{"formula": "La1 Pd2 Sn2", "sg": "C2/m", "xc": "HSE06", "theoretical bandgap energy [eV]": 0.00}